First-principles data

Crystal & System & Method & Remark & Result \\
\hline
silicon dangling bond with three carbon back bonds near the interface between SiO$_{2}$ and the polar surfaces of 4H-SiC & 0.8 Å into the 4H-SiC from interface 1, the Si face, (0001), of 4H-SiC against SiO2, total charge 0, reaction: Si-H + HF → Si-F + H2 & r2SCAN + transition-state theory with a kT/h prefactor & one path at one site in one model; not checked against measurements & log10 of the zero-point-corrected forward rate per second (at 125 °C) -2.3; log10 of the zero-point-corrected forward rate per second (at 400 °C) 4.1; log10 of the zero-point-corrected reverse rate per second (at 125 °C) -12.5; log10 of the zero-point-corrected reverse rate per second (at 400 °C) -1.9 \\
a Ge dangling bond (backed by two Ge and one O) near the interface of Al2O3 on Ge(001) & 0.3 Å into the Ge from interface 2, the lower (001) face of Ge against Al2O3, total charge +1, reaction: Ge-H → bare Ge + H in a nearby bond & HISS + transition-state theory with a kT/h prefactor & one path at one site in one model; a route with other bond changes is lower; a carrier stays in the bands, so the reacting atoms have another charge; not checked against measurements & log10 of the zero-point-corrected forward rate per second (at 125 °C) -13.7; log10 of the zero-point-corrected forward rate per second (at 400 °C) -2.6; log10 of the zero-point-corrected reverse rate per second (at 125 °C) 7.9; log10 of the zero-point-corrected reverse rate per second (at 400 °C) 10.2 \\
a Ga dangling bond (backed by three N) near the interface of Si3N4 on the polar faces of GaN & 0.6 Å into the GaN from interface 1, the Ga face, (0001), of GaN against Si3N4, total charge 0, reaction: among the atoms of Ga-H + HF, a step that breaks Ga-H, Ga-F, Si-F and N-H and forms Ga-F and H-H & HSE06 + transition-state theory with a kT/h prefactor & one path at one site in one model; a more direct path may be much lower; not checked against measurements & log10 of the zero-point-corrected forward rate per second (at 125 °C) -5.5; log10 of the zero-point-corrected forward rate per second (at 400 °C) 2.2; log10 of the zero-point-corrected reverse rate per second (at 125 °C) 0.6; log10 of the zero-point-corrected reverse rate per second (at 400 °C) 5.8 \\
ordinary Al–O bond in the vicinity of the interface of amorphous Al$_{2}$O$_{3}$ on amorphous In$_{3}$GaZn$_{2}$O$_{8}$ & 2.8 Å into the amorphous Al2O3 from interface 2, total charge 0, reaction: Al-O + H2O → Al-OH + H-O & RPBE + transition-state theory with a kT/h prefactor & one path at one site in one model; the bonds that change differ from those named; may include a change elsewhere in the stack; not checked against measurements & log10 of the zero-point-corrected forward rate per second (at 125 °C) 5.7; log10 of the zero-point-corrected forward rate per second (at 400 °C) 8.8 \\
O vacancy near the interface of monoclinic HfO$_{2}$(001) on amorphous SiO$_{2}$ & 1.5 Å into the monoclinic HfO2 from interface 1, total charge +1, reaction: H in the O vacancy → the vacancy + H on a nearby anion & r2SCAN + transition-state theory with a kT/h prefactor & one path at one site in one model; not checked against measurements & log10 of the zero-point-corrected forward rate per second (at 125 °C) -17.3; log10 of the zero-point-corrected forward rate per second (at 400 °C) -4.7; log10 of the zero-point-corrected reverse rate per second (at 125 °C) 9.3; log10 of the zero-point-corrected reverse rate per second (at 400 °C) 11.0 \\
regular Si-O bond near the interface of HfO2/SiO2 on Si0.75Ge0.25(001) strained to Si & 0.5 Å into the amorphous SiO2 from interface 1, the upper (001) face of Si0.75Ge0.25 against SiO2, total charge 0, reaction: Si-O + H2 → Si-H + H-O & RPBE + transition-state theory with a kT/h prefactor & one path at one site in one model; may include a change elsewhere in the stack; the reactants have a lower arrangement; not checked against measurements & log10 of the zero-point-corrected forward rate per second (at 125 °C) -12.7; log10 of the zero-point-corrected forward rate per second (at 400 °C) -2.0 \\
unsaturated Si bond with three Si back-bonds near the SiO$_{2}$/Si$_{0.75}$Ge$_{0.25}$(001) interface, Si$_{0.75}$Ge$_{0.25}$ being strained to Si & 0.8 Å into the Si0.75Ge0.25 from interface 2, total charge 0, reaction: Si-H + HF → Si-F + H2 & RPBE + transition-state theory with a kT/h prefactor & one path at one site in one model; not checked against measurements & log10 of the zero-point-corrected forward rate per second (at 125 °C) -2.0; log10 of the zero-point-corrected forward rate per second (at 400 °C) 4.3; log10 of the zero-point-corrected reverse rate per second (at 125 °C) -7.0; log10 of the zero-point-corrected reverse rate per second (at 400 °C) 1.4 \\
Si dangling bond with three Si back-bonds in the near-interface region of Si(001) covered by HfO$_{2}$ & 0.7 Å into the Si from interface 2, the lower (001) face of Si against HfO2, total charge +1, reaction: Si-H → bare Si + H in a nearby bond & r2SCAN + transition-state theory with a kT/h prefactor & one path at one site in one model; a carrier stays in the bands, so the reacting atoms have another charge; the same calculation in HSE06 missed its lab check & log10 of the zero-point-corrected forward rate per second (at 125 °C) -10.1; log10 of the zero-point-corrected forward rate per second (at 400 °C) -0.5 \\